oxygen vacancy in amorphous InGaZnO4 (cooling rate 270 K/ps), 168-atom model no. 2 by r2SCAN + transition-state theory (remark: a learned potential made the glass; not checked against measurements; corrected for the glass's own relaxation) → activation energy of the defect's diffusivity (charge +2, 100 to 400 °C) 1.36 eV, log10 of the diffusivity's Arrhenius prefactor in cm²/s (charge +2, 100 to 400 °C) -0.5
post-reactive complex for In(CH3)3 + BCl3 → In(CH3)2Cl + BCl2CH3 (ligand exchange, gas phase), spin singlet by PBE0-D3(BJ)//ωB97X-D3(BJ) (remark: not checked against measurements) → enthalpy at 298 K relative to the separated reactants -154.3 kJ/mol
bixbyite indium sesquioxide, N interstitial, charge 0, C1 symmetry, local vibrational mode: the 3rd highest of 3, in a phonon gap by DFT-r2SCAN (remark: its lab check passed, but had no case like this) → harmonic wavenumber 281 cm-1, harmonic wavenumber (¹⁵N in place of ¹⁴N at the defect's N) 277 cm-1
the intermediate in the aqueous cleavage of the Si-N bond of Si(OH)3-NH2 (a cluster model of silicon nitride) by F⁻, no further explicit waters, etchant at 1 mol/L, associative path; at this point: adduct by B3LYP-D4/C-PCM → Si-N distance (bond to the leaving group) 2.049 Å, Si-F distance (new bond) 1.758 Å, angle between the new bond and the bond to the leaving group 169 degrees
free-standing (001) slab of antipolar orthorhombic (Pbca) ZrO2 with 6 cation layers, 2 adsorbed H2O per face per 53 Å² surface unit cell, indices based on a 10.1 × 5.3 × 5.1 Å unit cell by one-shot HSE06 on r2SCAN+rVV10 orbitals and geometries (remark: the same calculation in r2SCAN+rVV10 missed its lab check) → surface energy (mean of both faces, relative to the crystal and free H2O at 0 K) 0.43 J/m2, energy change from the bare film (per H2O taken up, negative if favorable) -2.056 eV
IrH(PF3)4* fragmentation step giving IrH(PF3)3* + PF3* on an Ir(111) slab by harmonic transition-state theory on rev-vdW-DF2 (remark: this method missed its lab check on barriers; no saddle, as the path falls straight to the products; further bonds break past the saddle) → log10 of the forward rate constant in s⁻¹ (200 °C) 10.5, log10 of the forward rate constant in s⁻¹ (300 °C) 10.7, log10 of the forward rate constant in s⁻¹ (400 °C) 10.8, log10 of the backward rate constant in s⁻¹ (300 °C, per site at unit coverages) -17.7, log10 of the reaction probability per collision from the gas (300 °C) -1.8
surface reaction HF_ads + O_ads → OH_ads + F_ads on Rh(111) by harmonic transition-state theory on optB88-vdW//rev-vdW-DF2 (remark: the same calculation in rev-vdW-DF2 missed its lab check on barriers; a lower minimum lies just before the saddle) → log10 of the forward rate constant in s⁻¹ (200 °C, per site at unit coverages) 10.7, log10 of the forward rate constant in s⁻¹ (300 °C, per site at unit coverages) 10.9, log10 of the forward rate constant in s⁻¹ (400 °C, per site at unit coverages) 10.9
CH2CO* → CHCO* + H* on Ni(111) by rev-vdW-DF2 (remark: this method missed its lab check) → activation barrier from the adsorbed reactant 0.43 eV, energy of the transition state relative to the gas-phase reactant -0.97 eV
O vacancy close to the GaN(0001)/Al2O3 interface, Al2O3/GaN interface #2 (N-polar, (000-1)), 1.1 Å on the amorphous Al2O3 side, bonded to 3 Al, EF at the valence-band top of GaN, O2 molecules as reference by DFT-HSE06 (remark: one site in one model; the defect moves or rebonds away from this site; not converged with the cell's size; not checked against measurements) → formation energy (charge -2) 13.74 eV
gaseous TaF3(NH2), name: amidotrifluorotantalum by binary-encounter-Bethe (BEB) theory on Hartree-Fock orbitals with an ωB97M-V threshold (remark: not checked against measurements; Hartree-Fock's electronic state may differ from DFT's) → total electron-impact ionization cross section at 8 eV 0.00332 Å², total electron-impact ionization cross section at 10 eV 0.177 Å², total electron-impact ionization cross section at 12 eV 0.345 Å², total electron-impact ionization cross section at 15 eV 0.765 Å², total electron-impact ionization cross section at 20 eV 1.88 Å², total electron-impact ionization cross section at 30 eV 4.60 Å²
H-terminated Si(111) with one H per top-layer Si atom, etch step H(g) → H (on the site's own Si), with the surface's Si-Si (the named bond) parted, which frees SiH2(OH)2 (the first reaction of H• near the Si-Si back bond of (*Si)SiH(OH)2), 1.15 nm² surface cell by r2SCAN+rVV10 (remark: this method missed its lab check on barriers; another bond may react more easily; semilocal DFT tends to lower or remove radicals' barriers) → activation barrier (from the adsorbed state) 0.08 eV, transition-state energy (relative to the separated reactants) 0.01 eV, overall barrier (largest rise from any state to a later one) 0.08 eV
wurtzite aluminum nitride in P6_3mc, substitutional As on the N site, most stable geometry for each charge state by DFT-HSE06 (remark: not checked against measurements) → transition level above the valence band top at a hydrostatic volume change of -1.5% (+1/0) 1.291 eV, transition level above the valence band top at a hydrostatic volume change of +1.5% (+1/0) 1.241 eV, transition level above the valence band top at -2% biaxial strain in the (001) plane (+1/0) 1.268 eV, transition level above the valence band top at +2% biaxial strain in the (001) plane (+1/0) 1.223 eV, transition level above the valence band top at -1% strain under uniaxial stress along [100] in the most favourable orientation (+1/0) 1.273 eV, transition level above the valence band top at +1% strain under uniaxial stress along [100] in the most favourable orientation (+1/0) 1.258 eV
Si3Ge (space group P-4m2) in which B replaces 2.08% of the Si atoms (7.5×10²⁰ cm⁻³), ordered alloy, periodic array of neutral dopants, site beside 4 Si, at the undoped r2SCAN lattice, site symmetry -42m by DFT-r2SCAN (remark: the same calculation in HSE06 missed its lab check; another form is close in energy, and other methods may prefer it) → change from spin-orbit coupling in the optical effective mass (undoped host with as many holes in rigid bands) 5 %
La substituting for Ti in a TiN(001)/monoclinic HfO2(010)/TiN(001) stack, distance to the outermost electrode plane 1.0 Å, interface 1, neighbours: 5 N, 1 O, sheet density 9.4×10¹³ cm⁻² by DFT-PBEsol (remark: one site in one model; includes a wider rearrangement of the stack; only its sign was checked against measurements) → shift of the electron barrier (positive if the effective work function rises) -0.10 eV
Be-doped wurtzite ZnO with Be on 25% of cation sites, (0001) film, in-plane biaxial strain 0%, a single quasi-random Zn36Be12O48 configuration by DFT-r2SCAN (remark: the same calculation in HSE06 missed its lab check) → calculated band gap (counting any defect levels) 2.12 eV
HfO2(-111) (monoclinic, clean surface), gain peak (mostly the rock of CH3 bonded to N; the 3rd highest in wavenumber of 3 such) in the infrared difference spectrum (after less before, reacting groups only, field normal to the surface, 20 cm-1 line width) of the step SiMe3(NMe2) → SiMe3* + NMe2*, cell area 1.3 nm² by r2SCAN+rVV10 (remark: not checked against measurements; the product may have lower forms) → infrared intensity gained (per cell, as that of one line of the same height) 1.4 km/mol
polar orthorhombic (Pca21) HfO2 with Sb on 18.8% of the cation sites and compensating vacancies on 4.69% of the O sites, stress-free, one quasi-random Hf26Sb6O61 cell, single domain, axis 1 the long one and 3 along the polarization as counted from fluorite by DFT-r2SCAN (remark: not checked against measurements) → piezoelectric constant d33 -1.7 pm/V, piezoelectric constant d31 -7.4 pm/V, piezoelectric constant d32 -3.7 pm/V, piezoelectric constant d15 -12.7 pm/V, piezoelectric constant d24 4.1 pm/V, piezoelectric constant d33,f of a clamped film (along c) -4.26 pm/V
gas-phase reaction MgCl(NCO) → MgCl + NCO by ωB97M-V//PBE0-D3(BJ) (remark: not checked against measurements) → bond dissociation enthalpy at 298 K 460.4 kJ/mol, Gibbs energy of reaction at 298 K and 1 bar 415 kJ/mol, Gibbs energy of reaction at 500 K and 1 bar 382 kJ/mol, Gibbs energy of reaction at 700 K and 1 bar 349 kJ/mol
gas-phase reaction Ge2H6 + H2O → GeH2(GeH3)(OH) + H2 by transition-state theory on PBE0-D3(BJ) (remark: not checked against measurements; the barrier from the reactants' complex may be much higher) → log10 of the rate per molecule in s⁻¹ under 100 Pa of the co-reactant (200 °C) -17.3, log10 of the rate per molecule in s⁻¹ under 100 Pa of the co-reactant (300 °C) -13.6, log10 of the rate per molecule in s⁻¹ under 100 Pa of the co-reactant (400 °C) -11.0
aqueous reaction Si(NH2)2NH(SiH2NH) (ring cluster model of silicon nitride) + H3O⁺ with acid hydrolysis of the Si–N bond at Si(NH2)2-NH, with 3 extra explicit water molecules and 1 M etchant, via an associative route by LC-ωPBE-D3(BJ)/SMD//B3LYP-D4 (remark: this method missed its lab check; probably overstates the barrier, as another protonated group would leave first; ωB97M-V's Si-N barriers are far below those from measured etch rates) → Gibbs energy barrier at 25 °C (largest rise from the reactants or any minimum reached first) 16.7 kJ/mol, log10 of the Eyring rate per bond in s⁻¹ (25 °C, 1 mol/L of etchant) 9.9
amorphous Si3N4 with 4.3 NH2 and 4.3 NH per 100 Å² of surface, bis(2,4-dimethylpentadienyl)ruthenium adsorbed, 1.16 nm² slab cell, gas phase at 10 Pa by transition-state theory on ωB97M-V//r2SCAN+rVV10 (remark: not checked against measurements; one patch of a glass that a learned potential made; the slab has a lower form) → log10 of the equilibrium fractional coverage by the intact molecule, ignoring reactions (250 °C) -4.8
gas-phase SiH3⁺ formation via e⁻ + Si5H12 → Si(SiH3)3 + SiH3⁺ + 2e⁻ by ωB97M-V//ωB97X-D3(BJ) (remark: not checked against measurements) → thermochemical threshold energy at 0 K 11.14 eV
Zn(OSiH3)(g) + e⁻ → Zn(g) + SiH3O⁻(g) by CCSD(T)//ωB97X-D3(BJ) (remark: not checked against measurements) → thermochemical threshold energy at 0 K -1.06 eV
clean NiAl(110) with adsorbed AlCl3, associative (non-dissociative) adsorption at 1.08 nm⁻² by rev-vdW-DF2 (remark: the same calculation in r2SCAN+rVV10 missed its lab check; counts from the monomer, though the vapour can be largely dimers) → adsorption energy (negative if bound) -1.69 eV
Cl substituting for Si at the coincidence interface of B20 CoSi(001) with Ta-terminated WC-type TaN(0001), solute coverage 1 atom per 1.54 nm², 8:21 coincidence cell, 0° rotation, TaN strained -0.5% and -1.5% by DFT-PBEsol (remark: not checked against measurements; an idealized interface, with no sites tried inside the TaN; the interface was relaxed in a higher electronic state) → segregation energy from a substitutional site in bulk CoSi (negative if bound) (most stable site) -2.02 eV
(010) face of orthorhombic NiSi (Pnma, b shortest), initially bare, with iodine adsorbed at an areal density of 10.6 atoms nm⁻², 1.13 nm² surface cell by r2SCAN+rVV10 (remark: a rebuilt layer, which a real surface needn't reach; the starting surface has a lower form) → mean Bader charge (added I bonded to 1 Si) -0.49 e, mean I-Si bond length (added I bonded to 1 Si) 2.486 Å
monoclinic (P21/c) ZrO2 with La on 6.25% of the cation sites and W on 3.12% of the cation sites, stress-free, one quasi-random Zr29La2WO64 cell by DFT (LDA) (remark: not checked against measurements) → mean optical permittivity 5.37
gas-phase dissociative ionization e⁻ + [AlMe2Cl]2 → AlMe2Cl⁺ + AlMe2Cl + 2 e⁻ by CCSD(T)//ωB97X-D3(BJ) (remark: not checked against measurements) → thermochemical threshold energy at 0 K 10.87 eV
gas-phase dissociative electron attachment e⁻ + InMe(OAc) → InMe⁻ + OAc by CCSD(T)//ωB97X-D3(BJ) (remark: not checked against measurements) → thermochemical threshold energy at 0 K 2.78 eV
CCl2I⁺ formation from gas-phase CHCl2I (e⁻ + CHCl2I → CCl2I⁺ + H + 2e⁻) by r2SCAN-D4//ωB97X-D3(BJ) → thermochemical threshold energy at 0 K 11.45 eV
amorphous In-Zn oxide (In:Zn = 1:1), O atom (neighbours Zn at 1.98 Å (which has 4 O), Zn at 2.00 Å (4 O), In at 2.14 Å (6 O), Zn at 2.16 Å (4 O)), defect-free, quenched sample 3, 1 eV broadening, energy scale calibrated to ZnO's measured peak by r2SCAN with half a core hole (remark: not checked against measurements; a learned potential made the glass) → peak cross-section of the O K-edge absorption (1st of 3 peaks) 1.06 Mb, peak cross-section of the O K-edge absorption (2nd of 3 peaks) 0.96 Mb, peak cross-section of the O K-edge absorption (3rd of 3 peaks) 0.85 Mb
gaseous WCp2H2 by PBE0-D3(BJ) → dipole moment 1.36 D, HOMO energy -4.78 eV, calculated HOMO-LUMO gap 4.49 eV, zero-point energy 487.9 kJ/mol, standard entropy at 298 K 390 J/(mol K), harmonic wavenumber of the strongest infrared band 828 cm-1